First-principles data

Compound	Symmetry	System	Functional	Remark	Result	experiment
Fe3Ni2	#139	(110) surface, film 7.1 angstroms in thickness	PET-OMat-S (machine-learned potential)	-	specific surface energy 2.49 J/m2	-
Ti2Co2SbAs	#115	-	HSE06	doubtful: it includes the strain energy of another functional's geometry	TiCoSb–TiCoAs mixing energy (F-43m endmembers as reference) 35.34 meV/atom	-
Ge3C	#160	-	r2SCAN	-	mean density of states in a window of roughly ±0.4 eV centred on EF 0.105 states/eV per atom	-
Ba3HfZr2O9	#10	neutral O-site vacancy (site 1 of 4), supercell size: 30 atoms, reference: pure elements	PBEsol	-	E_f 6.78 eV	-
SrAl2Si2	#164	-	PBE+D4	doubtful: it includes the strain energy of another functional's geometry	formation energy -0.26 eV atom⁻¹	-
Zn3GaAlN4	#9	-	PBEsol	-	formation energy -0.36 eV atom⁻¹	-
Al2PAs	#156	(11-20) surface, film 3.9 angstroms in thickness	PBEsol	-	ionization potential 5.86 eV	-
Ga2AlAs3	#8	(010) surface, film 18.1 angstroms in thickness	PBE+D3(BJ)	doubtful: it includes the strain energy of another functional's geometry	specific surface energy 0.96 J/m2	-
RuAl2	#139	(100) surface, film 15.6 angstroms in thickness	r2SCAN	-	specific surface energy 2.72 J/m2	-
α-WB	#141	(110) surface, film 4.4 angstroms in thickness	PBE	-	mean density of states in a window of roughly ±0.4 eV centred on EF 0.424 states/eV per atom	-
MgNiO2	#166	neutral H in an interstitial position, supercell size: 28 atoms, reference: pure elements	PBEsol	-	E_f 1.38 eV	-
Ti5NbN6	#164	-	r2SCAN	-	lattice constant a 3.010 Å; cell parameter along the c axis 14.88 Å	-
CsRbCl2	#123	-	PET-OMat-S (machine-learned potential)	-	V/N 41.3 Å³ per atom	-
CaBe2CS	#156	-	PBE	-	harmonic average of the effective mass of holes over crystal directions 0.500 m0; shear modulus (VRH average) 68.66 GPa; E_VRH 165.3 GPa; elastic modulus C11 192.1 GPa; elastic modulus C12 45.98 GPa	-
InAl2P2As	#44	neutral In-site vacancy, periodic cell with 30 atoms	PBEsol	-	average outward displacement of the defect's nearest neighbors -0.334 Å; largest atomic shift in the host crystal 0.621 Å	-
Fe	#225	(111) surface, film 3.9 angstroms in thickness	PBE	doubtful	workfunction 3.86 eV	Fe (bcc, Im-3m): work function = 4.81 eV (single crystal, (111) face, photoemission)
3R-LaCuO2	-	(11-20) surface, film 5.8 angstroms in thickness	PBE	-	ionization potential 3.31 eV	-
SnSi3O8	#5	-	PBEsol	-	lattice constant a 7.218 Å; unit-cell edge length b 7.179 Å; cell parameter along the c axis 7.235 Å	-
Ag5CuSn2	#6	Pb dopant on a Sn site (site 1 of 2), 25% Pb-doped	r2SCAN	-	mean density of states in a window of roughly ±0.4 eV centred on EF 0.252 states/eV per atom	-
Bi3SbTe6	Pm	sheet, 1 layer	rev-vdW-DF2	-	ionization potential 5.46 eV	-
MoSSe	-	Cl dopant on a Se site in a sheet, 14.3% Cl-doped	PBE	doubtful	workfunction 3.83 eV	-
Ge2Si	#22	-1% biaxial strain in the (110) plane ({100} of the parent cubic lattice)	revTPSS	-	theoretical largest gap near EF 0.328 eV; theoretical ε(lowest unoccupied) − ε(highest occupied) 0.328 eV	-
monoclinic CsH2PO4	#11	Ge dopant on a P site, 1/4 substitution	revPBE+D3	-	total spin magnetic moment of the cell 1 Bohr magnetons; largest atomic spin magnetic moment 0.199 Bohr magnetons	-
Zn3SeTe2	Imm2	(100) surface, 8.4 Å film	HSE06@PBE	-	E_vac − E_CBM 3.12 eV	-